DFT results

Ga3AlNAs3 in Pmm2, neutral Ga on the Al site (GaAl), 32-atom cell by GGA-PBEsol -> DOS near E_F (about ±0.4 eV) 0.059 states/eV per atom